In$_2$Sn$_7$ in R-3m, No. 166, compare: mixture by PBEsol against the same mixture -> PBEsol energy relative to the mixture of competing phases 1 meV/atom
NaLi$_2$Cl$_3$ in P4$_2$/mnm, No. 136, compare: mixture by PBEsol against the same mixture -> PBEsol energy relative to the mixture of competing phases 50 meV/atom